transition-state theory on optB88-vdW//r2SCAN+rVV10 predicts that (cyclopentadienyl)tris(dimethylamido)hafnium adsorbed on a full inhibitor layer of 1-hexyne (bound by BuCCH → C6H9* + ½ H2; 5.4 per nm²), less one molecule per cell, on clean W(110) (1.48 nm² cell) (remark: not checked against measurements; with estimated vibrations) has a log10[k_des,mol (s⁻¹)] at 150 °C of 10.7 and a log10[k_des,mol (s⁻¹)] at 250 °C of 12.3. r2SCAN ΔSCF on r2SCAN+rVV10 geometries predicts that a Cl atom (bonded to 3 Ru of the surface) of reacted AlMeCl2 (split into CH3AlCl (on Ru) and Cl (on Ru)) on clean Ru(0001) (coverage 0.99 per nm²) (remark: not checked against measurements; other products may be lower) has a core-level Cl 2p3/2 binding-energy shift (relative to Cl bonded to Al in gaseous AlMeCl2, after adding the adsorbate-free surface's work function) of -2.02 eV, an initial-state part of the Cl 2p3/2 shift (relative to Cl bonded to Al in gaseous AlMeCl2, after adding the adsorbate-free surface's work function) of 1.51 eV and a final-state (screening) part of the Cl 2p3/2 shift (relative to Cl bonded to Al in gaseous AlMeCl2, after adding the adsorbate-free surface's work function) of -3.53 eV. r2SCAN+SOC gives PbCuLa in P6_3/mmc, no. 194 (r2SCAN structure) a product of bulk resistivity and electron mean free path for current along a, with constant mean free path of 51.1 ×10⁻¹⁶ Ω m², a resistivity–mean free path product for transport along c, constant-λ approximation of 116 ×10⁻¹⁶ Ω m² and a ρ·λ (constant-MFP model, with ρ taken as 3/Tr σ) of 62.8 ×10⁻¹⁶ Ω m². PBEsol gives a single W adatom on TiN(111), with a full layer of O in the places of the next N (unreacted with the surface) (remark: the same calculation in r2SCAN+rVV10 missed its lab check; an idealized termination) an energy gain on adsorption of an isolated atom, E(slab) + E(free atom) − E(adatom/slab) of 5.04 eV. r2SCAN gives a dangling bond of As3≡Ga• type near the In0.5Ga0.5As(110)/Al2O3 interface (1.1 Å into the In0.5Ga0.5As from interface 1, the upper (110) face of In0.5Ga0.5As against Al2O3) (remark: one site in one model; one charge is only metastable; the same calculation in HSE06 failed its lab check on Si and SiC) a trap energy ET − EV for the +1/0 transition, with respect to the In0.5Ga0.5As valence band of 0.73 eV, a trap energy ET − EV for the +1/-1 transition, with respect to the In0.5Ga0.5As valence band of 0.68 eV and a trap energy ET − EV for the 0/-1 transition, with respect to the In0.5Ga0.5As valence band of 0.64 eV. r2SCAN+rVV10 gives SiH4 on an AlN(10-10) slab terminated by one NH2 per top Al atom and one H per top N atom (coverage 1.08 per nm², intact) a nearest nonbonded approach of adsorbate Si to surface H of 2.79 Å and a largest Δr(Si–H) upon adsorption of 0.007 Å. optB88-vdW//r2SCAN+rVV10 gives the reaction O-[C5H13O2Si]* + Hf(NMe2)4 → O-Hf(NMe2)3* + [C5H13O2Si]NMe2 (Hf(NMe2)4 = tetrakis(dimethylamido)hafnium) at a full inhibitor layer of trimethoxy(propyl)silane (bound by Si(nPr)(OMe)3 + H* → SiC5H13O2* + CH4O; 1.6 per nm²) on amorphous Ta2O5 with 4.7 OH per 100 Å² of surface (1.27 nm² cell) (remark: not checked against measurements; an unconfirmed saddle; one patch of a glass that a learned potential made; the slab has a lower form) a transition-state energy relative to the separated reactants of 0.63 eV and an activation energy from the adsorbed state of 1.82 eV. a collision-limit estimate on r2SCAN-D4//PBE0-D3(BJ) with Lindemann falloff gives the gas-phase reaction CHF3 → CHF2 + F (remark: not checked against measurements) a log10 of the upper-bound rate coefficient in s⁻¹ (300 °C, 100 Pa N2 buffer gas) of -31.7. scalar-relativistic MP2 gives an isolated pair of neutral N and K atoms (lowest electronic state found, relative to the separate atoms) (remark: not checked against measurements) a potential energy of interaction with the atoms 0.1 Å apart of 9892.5 eV, a potential energy of interaction with the atoms 0.125 Å apart of 6955.5 eV, a potential energy of interaction with the atoms 0.15 Å apart of 5144.9 eV, a potential energy of interaction with the atoms 0.2 Å apart of 3065.1 eV, a potential energy of interaction with the atoms 0.25 Å apart of 1941.5 eV and a potential energy of interaction with the atoms 0.3 Å apart of 1288.5 eV. ωB97M-V//ωB97X-D3(BJ) gives gaseous PH2(OSiMe3) (name: (trimethylsiloxy)phosphine) (remark: not checked against measurements) a first vertical ionization energy of 9.44 eV and an adiabatic ionization potential of 8.36 eV. rev-vdW-DF2 gives OOH(ads) → O2(ads) + H(ads) on the Cu(111) surface a r(O···H) of the scissile bond in the transition structure of 1.63 Å, a magnitude of the imaginary frequency at the transition state in the rigid-slab approximation of 688 cm⁻¹, a Q_ads^TS (Bader, net) of -0.91 e and a ZPE correction to the forward barrier of -0.18 eV. a collision-limit estimate on ωB97M(2)//PBE0-D3(BJ) predicts that the gas-phase reaction Ag(hfac)(N2) → Ag(hfac) + N2 (hfac: hexafluoroacetylacetonato) (remark: not checked against measurements) has an upper-limit estimate of log10(k∞ / s⁻¹) at T = 200 °C of 12.2 and an upper-limit estimate of log10(k∞ / s⁻¹) at T = 300 °C of 13.0. r2SCAN gives the Frank partial of vacancy type in CdTe in F-43m (Burgers vector 1/3⟨111⟩, line along ⟨110⟩, fault plane (111), lowest core structure found, dipole array with cores 22 Å apart) (remark: not checked against measurements) an elastic energy prefactor Kb²/(4π) of the dislocation line of 0.161 eV/Å and an average excess volume per unit length of the Cd-core and Te-core dislocations of 1.8 Å³/Å. r2SCAN+rVV10 gives an M-phase (P21/c) Hf0.5Zr0.5O2 (111) film with 5 layers of metal ions and vacuum on both sides (Hf and Zr in alternate planes, at -3% biaxial strain, bare) (remark: not checked against measurements) an E_surf (mean of both faces, relative to the equally strained crystal) of 1.54 J/m^2, a formation energy from unstrained monoclinic (P21/c) bulk of 512.0 meV per cation, a bulk energy change from the unstrained monoclinic (P21/c) phase to the parent crystal at the slab's strain of 67.9 meV per cation and a magnitude of the vacuum-level offset between the two faces of 0.04 eV. r2SCAN+rVV10 gives one Hf atom on free-standing monolayer 1T-SnS2 with one S vacancy in the upper face (remark: this method missed its lab check; a lower state that displaces an atom of the sheet isn't counted) a binding energy at the global-minimum site with respect to the free atom, positive if bound of 9.45 eV, an adsorption energy at the most stable site relative to bulk Hf, negative if more stable than the bulk of -2.76 eV and a most favourable site energy, adatom on the perfect sheet taken as zero of -2.85 eV. PBE0-D3(BJ)//ωB97X-D3(BJ) gives the process e⁻ + Mo(CO)3(PF3) → Mo(CO)3⁻ + PF3 (DEA, gas phase) (remark: not checked against measurements) a thermochemical threshold Eth(0 K) of 0.22 eV. HSE06 (relaxed in HSE06) gives interstitial O2 in a-InGaZnO with In:Ga:Zn = 4:2:3 (at a site beside a void where it rests at charge 0 as a triplet O2 molecule, with O bonded to no metal, and O bonded to no metal, Fermi level at the conduction band minimum, against O2 gas) (remark: a learned potential made the glass; not checked against measurements, and a related check on crystals missed; without dispersion; one site in one model) an energy required to form the defect in charge state 0 of 0.88 eV, an energy required to form the defect in charge state -1 of -0.16 eV and an energy required to form the defect in charge state -2 of -0.68 eV. scalar-relativistic LDA predicts that a neutral Ga atom interacting with a neutral Tc atom in vacuum (lowest electronic state found, relative to the separate atoms) (remark: not checked against measurements) has a potential energy of interaction with the atoms 1.3 Å apart of 34.77 eV, a potential energy of interaction with the atoms 1.4 Å apart of 21.40 eV, a potential energy of interaction with the atoms 1.5 Å apart of 12.64 eV, a potential energy of interaction with the atoms 1.6 Å apart of 6.630 eV, a potential energy of interaction with the atoms 1.8 Å apart of 0.331 eV and a potential energy of interaction with the atoms 2 Å apart of -2.217 eV. rev-vdW-DF2 predicts that Ta(CO) surface species on a TaSi2(10-12) slab with silicon termination (remark: the surface itself rearranges) has a length of the C–O bond in the adsorbed state of 1.42 Å. PBEsol on HSE06 geometries predicts that the O(i)-S(Si) associate in diamond cubic silicon in Fd-3m, no. 227 (charge +1, spin 1/2, about C1 symmetry, nucleus: Si with 4 Si at 2.35 to 2.36 Å, 3.65 Å from the atom with the most spin) (remark: the isotropic part lacks core polarization) has a ²⁹Si isotropic hyperfine coupling constant of -25.1 MHz and an axial component b of the ²⁹Si hyperfine tensor (A∥ = a + 2b) of -1.85 MHz. HSE06 (partly with r2SCAN force constants) + T-matrix and Boltzmann transport gives the Cr(Mg) defect in magnesium oxide in Fm-3m, no. 225 (charge +1, 3 unpaired electrons, no free-carrier scattering, 1e20 defects/cm³) (remark: the same calculation in r2SCAN missed its lab check on dopants that give free carriers; the defect's scattering is probably a little low; leaves out scattering by the defect's spin or reorientation) a κL at 200 K of 78.3 W/(m K), a κL at 400 K of 36.5 W/(m K) and a κL at 600 K of 23.1 W/(m K). r2SCAN gives a vacancy of O in InGaZnO4 in P2/m (with its cations ordered, on the O site with 3 In + 1 Zn neighbours at a mean 2.12 Å, net spin 1 μB at charge +1 and 0 μB at charge 0, in a metastable form at charge 0) (remark: one charge is never the lowest (negative U); one vibration describes it poorly; such barriers missed their lab check, and real ones can be far lower) a classical electron capture barrier at charge +1 from the configuration coordinate diagram of 0.10 eV, a non-radiative electron-capture barrier by Marcus theory, starting from charge state +1 of 0.09 eV and a ΔEb for h⁺ capture (Marcus), initial charge state 0 of 0.08 eV. binary-encounter-Bethe (BEB) theory on Hartree-Fock orbitals with an ωB97M-V threshold predicts that gaseous Sn(tBu)(NMe2)2 (name: (tert-butyl)bis(dimethylamido)tin) (remark: not checked against measurements) has an electron-impact total ionization cross section (TICS) at 8 eV of 0.274 Å², an electron-impact total ionization cross section (TICS) at 10 eV of 0.923 Å², an electron-impact total ionization cross section (TICS) at 12 eV of 2.05 Å², an electron-impact total ionization cross section (TICS) at 15 eV of 4.51 Å², an electron-impact total ionization cross section (TICS) at 20 eV of 10.9 Å² and an electron-impact total ionization cross section (TICS) at 30 eV of 20.6 Å². HSE06 predicts that the H(i)-H(i) associate in zinc blende ZnSe (in its lowest form at each charge) (remark: the pair may not be bound; not checked against measurements) has a change in defect formation energy at -1.5% volumetric strain under hydrostatic deformation, charge state +2, Fermi level at the VBM of 198 meV, a change in defect formation energy at +1.5% volumetric strain under hydrostatic deformation, charge state +2, Fermi level at the VBM of -196 meV, a formation energy relative to the unstrained crystal at -2% biaxial strain in the (001) plane, most stable orientation, defect charge +2, Fermi energy at the valence band edge of 271 meV, a formation energy relative to the unstrained crystal at +2% biaxial strain in the (001) plane, most stable orientation, defect charge +2, Fermi energy at the valence band edge of -68 meV, an E_form(ε = -1%) − E_form(ε = 0), uniaxial σ ∥ [110], q = +2, EF = EV, lowest-energy orientation of 129 meV and an E_form(ε = +1%) − E_form(ε = 0), uniaxial σ ∥ [110], q = +2, EF = EV, lowest-energy orientation of -35 meV.